Task: estimate the PBEsol result for HfSn2GeSi2N8 (space group Pm, no. 6) (remark: doubtful).
Answer: hole mass (harmonic mean over directions) 1.210 m_e